DFT results

* bare Ru(0001), C atom (bonded to 3 H and C) of intact adsorbed Si(nPr)Cl3, coverage 0.99 per nm²: r²SCAN+rVV10 (remark: at best metastable, as a reacted form is lower) smallest bond length d(C–H) 1.09 Å, C-H bond length (max) 1.10 Å, r(C-C) 1.52 Å, z − z(top heavy atom of the adsorbate-free surface) 3.6 Å
* uncovered (111) face of iridium, C atom (bonded to 3 H and N; one of 6 alike) of intact adsorbed SiH(NMe2)3, coverage 0.98 per nm²: r²SCAN+rVV10 (remark: at best metastable, as a reacted form is lower) smallest bond length d(C–H) 1.09 Å, C-H bond length (max) 1.10 Å, bond distance R(C–N) 1.45 Å, z − z(top heavy atom of the adsorbate-free surface) 3.3 Å
* hydroxylated (-111) surface of monoclinic HfO2 with 2.3 terminal and 2.3 bridging OH groups per nm², C atom (in C3H9HfNO; bonded to 3 H and N) of the adsorbed product of the step (O)2Hf(NEtMe)2* + H2O → (O)2Hf(NEtMe)(OH)* + HNEtMe (earlier: Hf(NEtMe)4 binds at O-H and loses NEtMe as HNEtMe, then the grafted group loses NEtMe as HNEtMe to another O-H), coverage 0.76 per nm²: r²SCAN+rVV10 (remark: the product may have lower forms) smallest bond length d(C–H) 1.09 Å, C-H bond length (max) 1.10 Å, bond distance R(C–N) 1.45 Å, z − z(top heavy atom of the adsorbate-free surface) 3.3 Å
* clean (100) surface of TiN, C atom (bonded to 3 H and Ga, and to Ti of the surface) of intact adsorbed GaMe3, coverage 0.86 per nm²: r²SCAN+rVV10 smallest bond length d(C–H) 1.09 Å, C-H bond length (max) 1.10 Å, bond distance R(C–Ga) 2.02 Å, r(C_ads–Ti_surf) 2.67 Å, z − z(top heavy atom of the adsorbate-free surface) 2.6 Å
* clean (110) surface of RuAl, C atom (bonded to 3 H and C) of intact adsorbed EtCOOH, coverage 1.00 per nm²: r²SCAN+rVV10 smallest bond length d(C–H) 1.09 Å, C-H bond length (max) 1.10 Å, r(C-C) 1.52 Å, z − z(top heavy atom of the adsorbate-free surface) 3.3 Å
* hydroxylated monoclinic ZrO2(-111), with 4.5 bridging OH per nm², C atom (in C6H18N3O3Zr; bonded to 2 H, N and O) of the adsorbed product of the step O-Zr(NMe2)3* + O3 → O-Zr(NMe2)2(NMeCH2-OOOH)* (earlier: Zr(NMe2)4 binds at O-H and loses NMe2 as HNMe2), coverage 0.75 per nm²: r²SCAN+rVV10 (remark: the product may have lower forms) smallest bond length d(C–H) 1.09 Å, C-H bond length (max) 1.10 Å, bond distance R(C–N) 1.43 Å, bond distance R(C–O) 1.45 Å, z − z(top heavy atom of the adsorbate-free surface) 1.7 Å
* unpassivated germanium (100) in the p(2×2) tilted-dimer structure, C atom (in C9H24HfN3; bonded to 2 H, N and C; one of 3 alike) of the adsorbed product of the step Hf(NEtMe)4 → Hf(NEtMe)3* + NEtMe*, coverage 0.78 per nm²: r²SCAN+rVV10 (remark: the product may have lower forms) smallest bond length d(C–H) 1.09 Å, C-H bond length (max) 1.10 Å, bond distance R(C–N) 1.49 Å, r(C-C) 1.52 Å, z − z(top heavy atom of the adsorbate-free surface) 2.2 Å
* amorphous SiO2 with 4.1 OH per nm², C atom (in a molecule with no bond to the surface; bonded to 3 H and N; one of 8 alike) of intact adsorbed Sn(NMe2)4, coverage 0.69 per nm²: r²SCAN+rVV10 (remark: one small patch, and a learned potential made the glass; the surface is metastable, as it has a lower form; at best metastable, as a reacted form is lower) smallest bond length d(C–H) 1.09 Å, C-H bond length (max) 1.10 Å, bond distance R(C–N) 1.45 Å, z − z(top heavy atom of the adsorbate-free surface) 3.0 Å
* bare amorphous InGaZnO4 substrate, C atom (in C2H3O2; bonded to 3 H and C) of reacted acetic acid (split into C2H3O2 (on In and Zn) and H (on O)), coverage 0.86 per nm²: r²SCAN+rVV10 (remark: one small patch, and a learned potential made the glass; other products may be lower) smallest bond length d(C–H) 1.09 Å, C-H bond length (max) 1.10 Å, r(C-C) 1.50 Å, z − z(top heavy atom of the adsorbate-free surface) 1.5 Å
* amorphous Al2O3 with 7.2 OH per nm², C atom (bonded to 3 H and C) of intact adsorbed RuCpEt(CO)2, coverage 0.90 per nm²: r²SCAN+rVV10 (remark: one small patch, and a learned potential made the glass; the surface is metastable, as it has a lower form) smallest bond length d(C–H) 1.09 Å, C-H bond length (max) 1.10 Å, r(C-C) 1.52 Å, z − z(top heavy atom of the adsorbate-free surface) 1.2 Å
* dimerized Si(100) (2×1) fully covered by OH/H pairs, one per dimer, with the OH groups in line along one side of the row, C atom (in C12H33HfN4; bonded to 3 H and N; one of 4 alike) of reacted Hf(NEtMe)4 (turned into C12H33HfN4 (with H from the slab, on O)), coverage 0.42 per nm²: r²SCAN+rVV10 (remark: other products may be lower) smallest bond length d(C–H) 1.09 Å, C-H bond length (max) 1.10 Å, bond distance R(C–N) 1.45 Å, z − z(top heavy atom of the adsorbate-free surface) 0.8 Å
* uncovered (111) face of copper, C atom (in C8H8O2Ru; bonded to 2 H and 2 C; one of 2 alike) of reacted tricarbonyl(1,3-cyclohexadiene)ruthenium (split into C8H8O2Ru (on Cu) and CO (on Cu)), coverage 1.14 per nm²: r²SCAN+rVV10 (remark: other products may be lower) smallest bond length d(C–H) 1.09 Å, C-H bond length (max) 1.10 Å, C-C bond length (min) 1.51 Å, longest C-C bond distance 1.53 Å, z − z(top heavy atom of the adsorbate-free surface) 5.0 Å